First-principles data

When B4 Pr1 Ru4 (space group P42/n) (gap: HSE06) is calculated with r²SCAN, with independent particles, the layer thickness d (OD = 3, λ = 193 nm) is 52 nm, the optical constant n of the film at a wavelength of 193 nm is 1.81 and the Im(ñ) of the film at 193 nm is 2.04.
When BaIr2Sn2 (space group P4/nmm) (gap: HSE06) is calculated with r²SCAN, with independent particles, the layer thickness d (OD = 3, λ = 193 nm) is 63 nm, the optical constant n of the film at a wavelength of 193 nm is 1.95 and the Im(ñ) of the film at 193 nm is 1.67.
We ran r²SCAN, with independent particles on In2 Ir1 Pd1 (space group Fm-3m) (gap: HSE06) and found that its layer thickness d (OD = 3, λ = 193 nm) is 48 nm, its optical constant n of the film at a wavelength of 193 nm is 2.29 and its Im(ñ) of the film at 193 nm is 2.18.
We ran r²SCAN with the gap of HSE06, with independent particles on LiZnTiVN4 (space group Pc) (gap: HSE06) and found that its layer thickness d (OD = 3, λ = 193 nm) is 58 nm, its optical constant n of the film at a wavelength of 193 nm is 2.25 and its Im(ñ) of the film at 193 nm is 1.79.
When Ge2 Ir2 Li1 Sn1 (space group P63/mmc) (gap: HSE06) is calculated with PBEsol, with independent particles, the layer thickness d (OD = 3, λ = 193 nm) is 41 nm, the optical constant n of the film at a wavelength of 193 nm is 1.93 and the Im(ñ) of the film at 193 nm is 2.57.
We ran r²SCAN with the gap of HSE06, with independent particles on Mn1 Ni2 S3 (space group P63/mmc) (gap: HSE06) and found that its layer thickness d (OD = 3, λ = 193 nm) is 79 nm, its optical constant n of the film at a wavelength of 193 nm is 2.20 and its Im(ñ) of the film at 193 nm is 1.33.
When Bi1 Cu2 O4 (space group I41/a) (gap: HSE06) is calculated with r²SCAN+U with the gap of HSE06, with independent particles, the layer thickness d (OD = 3, λ = 193 nm) is 91 nm, the optical constant n of the film at a wavelength of 193 nm is 2.27 and the Im(ñ) of the film at 193 nm is 1.15.
When In1 Pt6 Sn1 (space group P4/mmm) (gap: HSE06) is calculated with PBEsol, with independent particles, the layer thickness d (OD = 3, λ = 193 nm) is 56 nm, the optical constant n of the film at a wavelength of 193 nm is 2.00 and the Im(ñ) of the film at 193 nm is 1.90.
When Bi2 Nb5 Si1 (space group I4/mcm) (gap: HSE06) is calculated with r²SCAN, with independent particles, the layer thickness d (OD = 3, λ = 193 nm) is 39 nm, the optical constant n of the film at a wavelength of 193 nm is 2.06 and the Im(ñ) of the film at 193 nm is 2.66.
When Nd2WO6 (space group P212121) (gap: HSE06) is calculated with r²SCAN+U with the gap of HSE06, with independent particles, the layer thickness d (OD = 3, λ = 193 nm) is 86 nm, the optical constant n of the film at a wavelength of 193 nm is 2.18 and the Im(ñ) of the film at 193 nm is 1.22.
When C3 Nb2 S2 Ta2 (space group P-3m1) (gap: HSE06) is calculated with r²SCAN+D4, with independent particles, the layer thickness d (OD = 3, λ = 193 nm) is 43 nm, the optical constant n of the film at a wavelength of 193 nm is 2.13 and the Im(ñ) of the film at 193 nm is 2.43.
We ran PBEsol, with independent particles on Hg2 Se6 Ta3 (space group P3m1) (gap: HSE06) and found that its layer thickness d (OD = 3, λ = 193 nm) is 49 nm, its optical constant n of the film at a wavelength of 193 nm is 1.80 and its Im(ñ) of the film at 193 nm is 2.19.
We ran r²SCAN with the gap of HSE06, with independent particles on K1 O6 Sb2 Ta1 (space group Pa-3) (gap: HSE06) and found that its layer thickness d (OD = 3, λ = 193 nm) is 88 nm, its optical constant n of the film at a wavelength of 193 nm is 2.09 and its Im(ñ) of the film at 193 nm is 1.19.
When Pt5P5HS5Cl2 (space group Cc) (gap: HSE06) is calculated with r²SCAN with the gap of HSE06, with independent particles, the layer thickness d (OD = 3, λ = 193 nm) is 70 nm, the optical constant n of the film at a wavelength of 193 nm is 2.08 and the Im(ñ) of the film at 193 nm is 1.51.
When Hf5IrBi2 (space group I4/mcm) (gap: HSE06) is calculated with r²SCAN, with independent particles, the layer thickness d (OD = 3, λ = 193 nm) is 41 nm, the optical constant n of the film at a wavelength of 193 nm is 1.94 and the Im(ñ) of the film at 193 nm is 2.56.
When C1 Ge3 Hf5 (space group P63/mcm) (gap: HSE06) is calculated with r²SCAN, with independent particles, the layer thickness d (OD = 3, λ = 193 nm) is 42 nm, the optical constant n of the film at a wavelength of 193 nm is 1.96 and the Im(ñ) of the film at 193 nm is 2.49.
We ran PBEsol, with independent particles on Al1 Pt4 Ti1 Zn2 (space group P4/mmm) (gap: HSE06) and found that its layer thickness d (OD = 3, λ = 193 nm) is 58 nm, its optical constant n of the film at a wavelength of 193 nm is 1.51 and its Im(ñ) of the film at 193 nm is 1.89.
When Ba9Pb16Zr6Ti2O25Se2S14 (space group Fmm2) (gap: HSE06) is calculated with r²SCAN with the gap of HSE06, with independent particles, the layer thickness d (OD = 3, λ = 193 nm) is 85 nm, the optical constant n of the film at a wavelength of 193 nm is 1.54 and the Im(ñ) of the film at 193 nm is 1.27.
We ran r²SCAN+U with the gap of HSE06, with independent particles on Ag2 Cu1 O4 (space group P21/c) (gap: HSE06) and found that its layer thickness d (OD = 3, λ = 193 nm) is 116 nm, its optical constant n of the film at a wavelength of 193 nm is 1.24 and its Im(ñ) of the film at 193 nm is 0.94.
When Hf1 Ir1 Lu1 Rh1 (space group F-43m) (gap: HSE06) is calculated with r²SCAN, with independent particles, the layer thickness d (OD = 3, λ = 193 nm) is 48 nm, the optical constant n of the film at a wavelength of 193 nm is 1.70 and the Im(ñ) of the film at 193 nm is 2.22.
We ran r²SCAN, with independent particles on Ba1 Ir2 Rh2 Si4 (space group C2/m) (gap: HSE06) and found that its layer thickness d (OD = 3, λ = 193 nm) is 65 nm, its optical constant n of the film at a wavelength of 193 nm is 1.93 and its Im(ñ) of the film at 193 nm is 1.62.
We ran r²SCAN, with independent particles on Bi3 O11 Rh3 (space group Pn-3) (gap: HSE06) and found that its layer thickness d (OD = 3, λ = 193 nm) is 58 nm, its optical constant n of the film at a wavelength of 193 nm is 2.01 and its Im(ñ) of the film at 193 nm is 1.81.
We ran r²SCAN, with independent particles on TaVP4 (space group Cm) (gap: HSE06) and found that its layer thickness d (OD = 3, λ = 193 nm) is 37 nm, its optical constant n of the film at a wavelength of 193 nm is 1.96 and its Im(ñ) of the film at 193 nm is 2.82.
When Au12 Re3 Ta8 W1 (space group P4/mmm) (gap: HSE06) is calculated with r²SCAN, with independent particles, the layer thickness d (OD = 3, λ = 193 nm) is 45 nm, the optical constant n of the film at a wavelength of 193 nm is 1.67 and the Im(ñ) of the film at 193 nm is 2.39.